DFT results

[PET-MAD (a learned potential)] C migration along O-Si⁴⁺-O at the Si(110)/SiO2 interface under -0.1% strain (model A, around site 8, Si-O-Si angles 129° and 153°): E_final − E_initial for the jump = -0.165 eV, migration barrier height ΔEm = 1.81 eV
[PET-MAD (a learned potential)] (001) Si/SiO2 interface (model B) with boron diffusing along Si³⁺-Si³⁺-O (entry #1, Si-Si = 2.26 Å, Si-O-Si = 123°): E_final − E_initial for the jump = -2.20 eV, migration barrier height ΔEm = 0 eV
[PET-MAD (a learned potential)] N hopping along NH(for O)-Si⁴⁺-CH2(for O) at a Si(110)/SiO2 interface, model A (around 19: Si-O-Si 139° and 147°) at -1.2% strain: E_final − E_initial for the jump = -0.797 eV, migration barrier height ΔEm = 1.18 eV
[HSE06 (CP2K, on a learned potential's structure)] antimony atom moving along the Si⁰–Si³⁺–O pathway in model A of the interface between (001) silicon and SiO2 (entry 1, with Si–Si distance 2.39 Å and Si–O–Si angle 118°): E_final − E_initial for the jump = 0.709 eV, migration barrier height ΔEm = 1.39 eV
[HSE06] O diffusion along the Si³⁺-Si³⁺-O path at the Si(001)/SiO2 interface under -5.0% strain (model B, entry 1, Si-Si distance 2.26 Å, Si-O-Si angle 123°): E_final − E_initial for the jump = 6.35 eV, migration barrier height ΔEm = 6.91 eV
[HSE06] single Be atom hopping along the O–Si⁴⁺–O linkage around site no. 9 (θ(Si–O–Si) = 137°, 151°) at the model B Si(001)–SiO2 interface subjected to +5.0% strain: E_final − E_initial for the jump = -0.743 eV, migration barrier height ΔEm = 1.47 eV
[PET-MAD (a learned potential)] Si hopping along Si¹⁺-Si¹⁺-O at a Si(110)/SiO2 interface, model D (entry 17: Si-Si 2.40 Å, Si-O-Si 128°): E_final − E_initial for the jump = -1.60 eV, migration barrier height ΔEm = 2.04 eV
[PET-MAD (a learned potential)] O hopping along Si⁰-Si²⁺-CH2(for O) at a Si(111)/SiO2 interface, model C (entry 45: Si-Si 2.42 Å, Si-O-Si 139°): E_final − E_initial for the jump = 1.99 eV, migration barrier height ΔEm = 4.61 eV